First-principles data

Sc-Zn-Ga compound Sc2ZnGa8 in P4/mmm, No. 123 by DFT (r2SCAN) -> plasma energy ħω_p 5.81 eV, v_F,rms 8.08 ×10⁵ m/s, interconnect figure of merit ρλ 12.7 ×10⁻¹⁶ Ω m², min. plasma freq. 5.63 eV, largest principal plasma frequency 5.90 eV, best-axis ρλ 12.4 ×10⁻¹⁶ Ω m²